Simulation summary

titanium vanadium oxide (Ti₄VO₈) (#1) was studied in r²SCAN+U+rVV10, where its formation energy per atom equals -2.95 eV atom⁻¹.